DFT results

Ta4AlC3 (space group P63/mmc, no. 194) by DFT-r2SCAN => resistivity at 300 K with current parallel to a 44 micro-ohm cm, resistivity parallel to c at 300 K 68 micro-ohm cm [measured: resistivity = 38.6 μΩ cm (β, ceramic), resistivity = 35.4 μΩ cm (α, 273 K)]